Computed values

C substituting for Si at the Σ3 (111)[1-10] symmetric tilt grain boundary in fluorite NiSi2, one solute atom per 0.88 nm² | RPBE (remark: not checked against measurements) | solute segregation energy to the energetically preferred site from a substitutional site in bulk NiSi2 (negative if bound) -0.18 eV